formula & space group & theory & result \\
\hline
ordered Hf₀.₅Ti₀.₅Sb₀.₅As₀.₅ & #186 & r²SCAN & Hf-5d N(EF) per eV per Hf atom 0.38; Ti-3d N(EF) per eV per Ti atom 0.76; Sb-5s N(EF) per eV per Sb atom 0.005; Sb-5p N(EF) per eV per Sb atom 0.040; As-4s N(EF) per eV per As atom 0.001; As-4p N(EF) per eV per As atom 0.024 \\
Ca₄Sn₂N & #141 & r²SCAN & Ca-3d N(EF) per eV per Ca atom 0.30; Sn-5s N(EF) per eV per Sn atom 0.075; Sn-5p N(EF) per eV per Sn atom 0.76; N-2p N(EF) per eV per N atom 0.14 \\